Simulation summary

Task: estimate the TPSSh result for a neutral Pb-on-Se antisite in ordered PbSe0.5Te0.5 (P4/nmm, No. 129) (32-atom supercell) (remark: doubtful).
Answer: net spin magnetisation per cell 2 μB and maximum site-projected spin moment 0.424 μB

Task: estimate the r2SCAN result for a neutral missing Si atom in Pd7Sr3Si2 (C2/m, No. 12) (36-atom host supercell, chemical potentials taken from the elemental phases).
Answer: E_f 1.53 eV